crystal & space group & system & theory & remark & result & observed \\
\hline
SnSi$_3$O$_8$ & #156 & - & DFT (LDA) & - & electron effective mass m* 0.78 m_e & - \\
Na$_2$SiO$_3$ & #36 & - & DFT (PBE) & - & formation energy -2.34 eV per atom & formation enthalpy = -1518.8 kJ/mol, or -2.6236 eV/atom (298 K) \\
fluorite-type In$_2$Pt & - & at 3 GPa & DFT (LDA) & - & theoretical band gap 0.00 eV & - \\
NbTiSr$_2$O$_6$ & #123 & - & WC & - & formation energy -3.23 eV per atom & - \\
MoTi & #65 & - & MACE-MPA-0 (machine-learned potential) & without LO-TO splitting & top zone-centre optical mode 230 1/cm & - \\
Zr$_3$HfO$_8$ & #115 & -0.8% biaxial strain in the (001) plane & PET-OMAD-S (machine-learned potential) & - & E$_{strain}$ 2.440 meV per atom; ⟨σ$_∥$⟩ (tension positive) -4.484 GPa & - \\
IrCo2Ni & Pmmm & - & DFT (PBE) & not the ground state & a 2.584 Å; unit-cell parameter b 3.606 Å; lattice constant c 5.116 Å; volumetric mass density 12.85 g/cc; average nearest-neighbor distance 2.502 Å; smallest first-neighbour distance of nickel 2.535 Å & - \\
LuK$_3$I$_6$ & #225 & - & DFT (PBEsol) & - & electron effective mass m* 0.37 m_e & - \\
AlInN$_2$ & #156 & - & rev-vdW-DF2 & - & theoretical smallest direct gap 0.821 eV & Al0.5In0.5N (alloy, wurtzite, P63mc): optical gap = 2.56 eV (film, sputtered on sapphire, degenerate n-type 10^20-10^21 cm-3, Burstein-Moss shifted) \\
SnGe$_3$ & #156 & +2.4% uniaxial strain along [0001] & DFT (LDA) & - & E$_{strain}$ 5.386 meV per atom; axial stress under uniaxial loading (tensile positive) 2.806 GPa & - \\
W$_7$Ta & #10 & -0.75% uniaxial strain along [001] & DFT (PBEsol) & - & largest Ta–ligand distance in the first coordination shell 2.762 Å; average transverse strain 0.216 % & - \\
Cr$_4$OSe$_3$Cl$_4$ & #25 & - & HSEsol & - & total magnetic moment per atom 1.01 μB/atom & - \\
Al$_2$SeS & #187 & +0.8% biaxial strain in the (0001) plane & PBE+D3(BJ) & - & minimum optical phonon frequency ω$_{min}$ at the Γ point (imaginary modes negative) 24.65 1/cm; mean electronic dielectric constant ε$_∞$ 6.304 & - \\
NiRuSi$_4$ & #166 & at 10 GPa & PET-OMat-S (machine-learned potential) & - & mean atomic volume 13.5 Å³ per atom & - \\
BiV$_2$Ca$_5$O$_{10}$ & #1 & - & DFT (r2SCAN) & - & maximum local spin moment 1.640 μ_B & - \\
NiCo$_2$Pd & #11 & -1% biaxial strain in the (100) plane & EAM (force field) & - & mean atomic volume 12.1 Å³ per atom & - \\